Simulation summary

Co$_{2}$AlSi [Fm$\bar{3}$m] by vdW-DF2 → lowest optical phonon frequency at Γ (imaginary shown as negative) 208.3 cm⁻¹